Computed values

1. RhPCl2 (space group P3m1): r2SCAN+rVV10 effective mass of electrons 0.69 m_e